DFT results

crystal & space group & functional & mean atomic volume [Å³ per atom] \\
\hline
Zr3N & P6322 & r2SCAN & 18.3 \\